Relaxed structures from a DFT study of MgZnO2 (Pmc21) with Ce on 3.12% of the Mg sites (6.6×10²⁰ cm⁻³); ordered alloy, periodic array of neutral dopants, at the undoped r2SCAN lattice

They can include metastable forms, forms that only their symmetry keeps from distorting, and reference structures, such as a clean host or a free molecule. Many lattices were held, and may come from another functional.

A doped cell (1 Ce, 31 Mg, 64 O and 32 Zn atoms, net moment 1 μB), relaxed in r2SCAN on the undoped crystal's lattice:
128
Lattice="6.5291 0 10.3053 6.5291 0 -10.3053 6.5291 11.228 0" pbc="T T T"
Mg 9.805 4.673 -7.718
Zn 11.418 7.464 -7.706
Zn 8.249 1.909 -7.622
Mg 13.058 10.18 -7.607
O 6.529 0.917 -7.252
O 8.166 3.783 -7.114
O 9.787 6.53 -7.102
O 11.388 9.344 -7.105
Mg 9.801 0.937 -5.152
Mg 6.529 0.96 -5.212
Zn 11.429 3.763 -5.168
Zn 8.164 3.768 -5.121
Mg 9.795 6.569 -5.136
Mg 13.058 6.568 -5.139
Zn 11.4 9.344 -5.118
Zn 14.716 9.344 -5.118
O 4.901 1.855 -4.605
O 8.157 1.855 -4.605
O 8.161 7.473 -4.56
O 13.058 10.321 -4.599
O 6.529 4.708 -4.529
O 9.802 4.699 -4.534
O 11.428 7.466 -4.545
O 9.779 10.308 -4.528
Zn 4.911 1.873 -2.607
Zn 8.147 1.873 -2.607
Zn 11.37 1.893 -2.65
Mg 6.529 4.666 -2.561
Mg 9.793 4.663 -2.571
Mg 13.058 4.655 -2.575
Zn 8.162 7.473 -2.577
Zn 11.432 7.478 -2.558
Zn 14.684 7.478 -2.558
Mg 9.789 10.268 -2.564
Mg 13.058 10.272 -2.613
Mg 16.328 10.268 -2.564
O 3.268 0.922 -1.973
O 6.529 0.909 -1.995
O 9.79 0.922 -1.973
O 4.894 3.746 -1.994
O 8.164 3.746 -1.994
O 11.429 3.741 -1.976
O 6.529 6.537 -1.958
O 9.794 6.531 -1.966
O 13.058 6.516 -1.953
O 8.148 9.369 -1.981
O 11.431 9.372 -1.995
O 14.686 9.372 -1.995
Mg 6.529 0.945 -0.022
Mg 3.385 0.964 -0.009
Mg 9.673 0.964 -0.009
Zn 4.916 3.754 0.002
Zn 8.143 3.754 0.002
Zn 11.36 3.85 0.001
Zn 14.756 3.85 0.001
Mg 6.529 6.573 0.012
Mg 9.791 6.583 -0.001
Mg 13.058 6.566 0.014
Mg 16.325 6.583 -0.001
Zn 8.207 9.289 -0.003
Zn 17.909 9.289 -0.003
Zn 11.439 9.353 -0.003
Zn 14.677 9.353 -0.003
Ce 13.058 0.982 0.073
O 4.957 1.883 0.599
O 8.101 1.883 0.599
O 3.308 4.738 0.62
O 6.529 4.712 0.605
O 9.75 4.738 0.62
O 13.058 4.672 0.613
O 4.89 7.449 0.61
O 8.168 7.449 0.61
O 11.426 7.473 0.585
O 14.69 7.473 0.585
O 9.785 10.326 0.588
O 13.058 10.314 0.604
O 16.331 10.326 0.588
O 1.881 1.998 0.681
O 11.177 1.998 0.681
O 6.529 10.083 0.725
Zn 4.922 1.873 2.586
Zn 8.136 1.873 2.586
Mg 6.529 4.665 2.572
Mg 9.782 4.673 2.588
Mg 13.058 4.664 2.595
Zn 8.169 7.464 2.6
Zn 11.423 7.473 2.579
Zn 14.693 7.473 2.579
Mg 9.8 10.261 2.567
Mg 13.058 10.272 2.581
Mg 16.317 10.261 2.567
Zn 11.338 1.909 2.684
O 11.425 9.357 3.14
O 14.692 9.357 3.14
O 3.299 0.891 3.194
O 6.529 0.908 3.192
O 9.759 0.891 3.194
O 4.9 3.757 3.158
O 8.158 3.757 3.158
O 11.421 3.783 3.191
O 6.529 6.529 3.197
O 9.8 6.53 3.204
O 13.058 6.531 3.181
O 8.199 9.344 3.2
Zn 8.159 3.763 5.138
Zn 11.409 9.342 5.12
Zn 14.707 9.342 5.12
Mg 6.529 0.95 5.158
Mg 9.787 0.937 5.154
Zn 11.424 3.768 5.185
Mg 9.793 6.569 5.169
Mg 13.058 6.574 5.153
O 4.888 1.872 5.702
O 8.17 1.872 5.702
O 11.426 7.473 5.745
O 13.058 10.283 5.682
O 6.529 4.696 5.766
O 9.785 4.699 5.772
O 8.16 7.466 5.761
O 9.809 10.308 5.777
Mg 13.058 10.202 7.621
Zn 8.217 1.893 7.656
Mg 9.795 4.663 7.734
Zn 11.425 7.473 7.728
O 6.529 0.892 8.114
O 8.159 3.741 8.33
O 9.794 6.531 8.339
O 11.439 9.369 8.324
